Computed values

crystal & symmetry & case & functional & on-site force constant (stiffest axis, with all other atoms held) [eV/Å²] & on-site force constant (middle axis, with all other atoms held) [eV/Å²] & on-site force constant (softest axis, with all other atoms held) [eV/Å²] \\
\hline
rhombohedral LaAlO3 & R-3c & N on O's site next to Si on Al's site, charge 0, C1 symmetry, atom: the defect's N, with 1 Si, 1 Al and 4 La as neighbours & r2SCAN & 31.7 & 10.8 & 10.1 \\